formula, symmetry, functional, result
Ca3Ni3Au2, "R-3m, rhombohedral", r2SCAN meta-GGA, mass density 7.59 g/cm3; formation energy with respect to competing phases 102 meV per atom; cohesive energy (E_coh) 3.76 eV per atom; total density of states (TDOS) at E_F 0.48 per eV per atom
ordered Sn0.2Ge0.8, "I41/a, tetragonal", r2SCAN meta-GGA, mass density 5.40 g/cm3; formation energy with respect to competing phases 22 meV per atom; cohesive energy (E_coh) 3.72 eV per atom